## ordered CaS₀.₈Se₀.₂ (#139)
r2SCAN meta-GGA results
volume: 23.8 Å^3/atom